{"formula": "TaCrO4", "sg": "I4_1md", "xc": "r2SCAN", "cutoff MFP giving half of the total lattice thermal conductivity at room temperature by the BTE with the r2SCAN meta-GGA [nm]": 79.8, "four-phonon scattering rate of heat-carrying phonons normalized to their total rate at room temperature (Boltzmann equation, r2SCAN functional) [%]": 4.0}
{"formula": "Cu2FeI4", "sg": "I-42m", "xc": "r²SCAN+rVV10", "cutoff MFP giving half of the total lattice thermal conductivity at room temperature by the BTE with the r2SCAN meta-GGA [nm]": 42.8, "four-phonon scattering rate of heat-carrying phonons normalized to their total rate at room temperature (Boltzmann equation, r2SCAN functional) [%]": 24.1}
{"formula": "SnIn2Se", "sg": "I-42d", "xc": "r²SCAN+rVV10", "cutoff MFP giving half of the total lattice thermal conductivity at room temperature by the BTE with the r2SCAN meta-GGA [nm]": 98.1, "four-phonon scattering rate of heat-carrying phonons normalized to their total rate at room temperature (Boltzmann equation, r2SCAN functional) [%]": 20.3}
{"formula": "MnBi2Se4", "sg": "C2/m", "xc": "r²SCAN+rVV10", "cutoff MFP giving half of the total lattice thermal conductivity at room temperature by the BTE with the r2SCAN meta-GGA [nm]": 12.6, "four-phonon scattering rate of heat-carrying phonons normalized to their total rate at room temperature (Boltzmann equation, r2SCAN functional) [%]": 9.0}
{"formula": "Y2CuGe4O12", "sg": "P-1", "xc": "r2SCAN", "cutoff MFP giving half of the total lattice thermal conductivity at room temperature by the BTE with the r2SCAN meta-GGA [nm]": 23.9, "four-phonon scattering rate of heat-carrying phonons normalized to their total rate at room temperature (Boltzmann equation, r2SCAN functional) [%]": 15.0}
{"formula": "SnHgCuAgTe4", "sg": "I-4", "xc": "r2SCAN", "cutoff MFP giving half of the total lattice thermal conductivity at room temperature by the BTE with the r2SCAN meta-GGA [nm]": 134.2, "four-phonon scattering rate of heat-carrying phonons normalized to their total rate at room temperature (Boltzmann equation, r2SCAN functional) [%]": 24.0}
{"formula": "In2SrAs2", "sg": "P6_3/mmc", "xc": "r2SCAN", "cutoff MFP giving half of the total lattice thermal conductivity at room temperature by the BTE with the r2SCAN meta-GGA [nm]": 33.8, "four-phonon scattering rate of heat-carrying phonons normalized to their total rate at room temperature (Boltzmann equation, r2SCAN functional) [%]": 7.2}
{"formula": "PdRhO2", "sg": "R-3m", "xc": "r2SCAN", "cutoff MFP giving half of the total lattice thermal conductivity at room temperature by the BTE with the r2SCAN meta-GGA [nm]": 155.4, "four-phonon scattering rate of heat-carrying phonons normalized to their total rate at room temperature (Boltzmann equation, r2SCAN functional) [%]": 12.7}
{"formula": "InGeTe", "sg": "R-3m", "xc": "r²SCAN+rVV10", "cutoff MFP giving half of the total lattice thermal conductivity at room temperature by the BTE with the r2SCAN meta-GGA [nm]": 85.8, "four-phonon scattering rate of heat-carrying phonons normalized to their total rate at room temperature (Boltzmann equation, r2SCAN functional) [%]": 17.1}
{"formula": "Ti2VO5", "sg": "C2/c", "xc": "r2SCAN", "cutoff MFP giving half of the total lattice thermal conductivity at room temperature by the BTE with the r2SCAN meta-GGA [nm]": 57.5, "four-phonon scattering rate of heat-carrying phonons normalized to their total rate at room temperature (Boltzmann equation, r2SCAN functional) [%]": 4.5}
{"formula": "BiSb3Te6", "sg": "R3m", "xc": "r²SCAN+rVV10", "cutoff MFP giving half of the total lattice thermal conductivity at room temperature by the BTE with the r2SCAN meta-GGA [nm]": 15.1, "κL (avg., isotopically pure, 300 K, r2SCAN-BTE) [W/(m·K)]": 1.26, "four-phonon scattering rate of heat-carrying phonons normalized to their total rate at room temperature (Boltzmann equation, r2SCAN functional) [%]": 8.0}
{"formula": "GaCaP", "sg": "Pnma", "xc": "r2SCAN", "cutoff MFP giving half of the total lattice thermal conductivity at room temperature by the BTE with the r2SCAN meta-GGA [nm]": 18.1, "four-phonon scattering rate of heat-carrying phonons normalized to their total rate at room temperature (Boltzmann equation, r2SCAN functional) [%]": 7.0}